Computed values

GGA-PBEsol predicts that NbTaSbO₇F (space group Amm2) (remark: doubtful: the cell and its end members may not have kept one structure) has a formation energy referenced to the Cmmm phases of Nb₂SbO₇F and Ta₂SbO₇F of -0.038 meV atom⁻¹.